Q: What does DFT-PBEsol give for Bi substituting for Se (site 3 of 4) in HfZr2S2Se4 (P3m1) (1 in 16) (remark: doubtful: it includes the strain energy of another functional's geometry)?
A: The substitutional energy is 2.40 eV.

Q: What does DFT-PBEsol give for the (100) surface of Cd3SeS2 (Imm2) (10.4 Å film)?
A: The γ<sub>surf</sub> is 0.40 J m⁻².